Task: estimate the HISS result for a-InGaZnO4 (cooled at 3 K/ps) with interstitial Cl (site with chloride when q = -1, Cl–Zn bond lengths 2.29 and 2.46 Å, n-type limit with EF at the CBM, vs. 1/2 Cl2) (remark: a learned potential made the glass; not checked against measurements; one site in one model).
Answer: energy of formation for charge state -1 -1.50 eV